## orthorhombic Cd2 Mg2 S1 Se2 Te1 [Amm2, orthorhombic]
OFR2 results
electron effective mass: 0.16 mₑ

## Ba2Nb5O9 [P4/mmm], +2.25% biaxial strain in the (100) plane
r2SCAN+D3(BJ)+SOC results
mean density of states in a window of roughly ±0.4 eV centred on EF: 0.183 states/eV per atom
strain-induced change in total energy: 16.76 meV/atom
average in-plane normal stress (+ tensile, − compressive): 8.544 GPa